Formula  Space group  Case  Method  Remark  Result
monoclinic HfO2  P21/c  S on O's site next to W on Hf's site, charge 0, spin 1, on the O site with 3 Hf at a mean 2.08 Å, about C1 symmetry, nucleus: S with 1 W at 2.28 Å and 2 Hf at 2.39 to 2.53 Å, part of the defect, 2.28 Å from the atom with the most spin  PBEsol on HSE06 geometries  -  e²Qq/h of ³³S 7.81 MHz; net unpaired spin inside the atomic Voronoi polyhedron 0.076 electrons
quartz (SiO$_{2}$)  P3$_{2}$21, #154  $\mathrm{S_{O}}$–$\mathrm{V_{O}}$, charge +1, spin 1/2, about C1 symmetry, nucleus: S with 2 Si at 2.10 Å, part of the defect, 2.1 Å from the atom with the most spin  r²SCAN on HSE06 geometries  this charge is never the stable one; the sign means little, as η is near 1  e²Qq/h of ³³S 21.0 MHz
wurtzite AlN  P6$_{3}$mc, #186  $\mathrm{S_{N}}$–$\mathrm{V_{N}}$, charge -1, spin 1/2, about C1 symmetry, nucleus: S with 4 Al at 2.21 to 2.33 Å, part of the defect, 3.46 Å from the atom with the most spin  HSE  the sign means little, as η is near 1  e²Qq/h of ³³S -3.14 MHz; nuclear quadrupole coupling asymmetry η 0.95
zinc-blende GaAs  F-43m  S on As's site next to interstitial H, charge +1, spin 1/2, about C3v symmetry, nucleus: S with 1 H at 1.60 Å and 3 Ga at 2.45 Å, part of the defect and with the most spin  HSE  this charge is never the stable one  e²Qq/h of ³³S -4.53 MHz; nuclear quadrupole coupling asymmetry η 0.00; net unpaired spin inside the atomic Voronoi polyhedron 0.329 electrons; N$_{s}$↑ − N$_{s}$↓ in the atom's PAW sphere 0.020 electrons; spin-up minus spin-down p occupation in the atom's PAW sphere 0.205 electrons; d contribution to the site's PAW-sphere spin magnetisation 0.004 electrons
diamond (C)  -  $\mathrm{B_{C}}$–$\mathrm{S_{C}}$, charge 0, spin 1/2, about Cs symmetry, nucleus: S with 3 C at 1.70 to 1.76 Å and 1 B at 1.72 Å, part of the defect and with the most spin  PBEsol on HSE06 geometries  the sign means little, as η is near 1  e²Qq/h of ³³S 15.7 MHz
zincblende InP  -  $\mathrm{S_{P}}$–$\mathrm{V_{In}}$, charge 0, spin 1, about Cs symmetry, nucleus: S with 3 In at 2.54 to 2.55 Å, part of the defect, 4.33 Å from the atom with the most spin  HSE  the ground state is unsure  e²Qq/h of ³³S 16.2 MHz; nuclear quadrupole coupling asymmetry η 0.07; net unpaired spin inside the atomic Voronoi polyhedron 0.010 electrons; spin-up minus spin-down p occupation in the atom's PAW sphere 0.005 electrons
c-Si  -  $\mathrm{In_{Si}}$–$\mathrm{S_{Si}}$, charge 0, spin 1/2, about C3v symmetry, nucleus: S with 3 Si at 2.38 to 2.39 Å and 1 In at 2.69 Å, part of the defect, 2.38 Å from the atom with the most spin  DD-PBE0 on HSE06 geometries  probably depends on the cell's size  e²Qq/h of ³³S 15.6 MHz; net unpaired spin inside the atomic Voronoi polyhedron 0.045 electrons